Computed values

4H-SiC(0001), with one OH on each top Si atom, ordered monolayer of the aminosilane C15H33NSi (O-H* + R-SiMe2(NMe2) → O-SiMe2R* + HNMe2, R = undec-10-enyl), 2.04 molecules per nm², 1 per cell | r2SCAN+rVV10 on rev-vdW-DF2 geometries (remark: this kind of calculation missed its lab check; on the hexagonally stacked one of this polytype's two terraces; such changes were mostly too negative; the uncoated slab has two close forms, which differ in work function; the reference surface relaxed to a lower form) | change in work function on coating (the step in the vacuum level, with no band bending) -0.29 eV